Calculated properties

Compound & Space group & Case & Theory & Remark & Isotropic ¹⁷O hyperfine coupling a [MHz] & Axial ¹⁷O hyperfine coupling b (A∥ = a + 2b) [MHz] & Quadrupole coupling eQVzz/h of ¹⁷O [MHz] & Field-gradient asymmetry η & Net spin on the atom (in its Voronoi cell) [electrons] & Net s spin on the atom (in its PAW sphere) [electrons] \\
\hline
alpha-quartz SiO2 & P3_221, No. 154 & Sc_Si, charge 0, spin 1/2, about C1 symmetry, nucleus: O with 2 Si at 1.60 to 1.63 Å, 2.52 Å from the atom with the most spin & HSE06 & HSE06, which gave the structure, may spread the hole too far & -4.38 & -15.8 & -5.06 & 0.65 & 0.085 & 0.001 \\